Simulation summary

O-site vacancy in an amorphous InGaZnO4 model cooled at 3 K/ps, 168-atom supercell, sample 8, EF at the CBM, referenced to ½O2 by r²SCAN (remark: a learned potential made the glass; not checked against measurements) => defect formation energy at the lowest-energy site, q = 0 2.83 eV